Simulation summary

CoGaSe3 (C2/m, monoclinic); r2SCAN+rVV10; ρ 6.18 g/cm^3; decomposition energy (negative if stable) 105 meV atom⁻¹; energy of cohesion 3.64 eV per atom; electronic DOS g(EF) 0.15 per eV per atom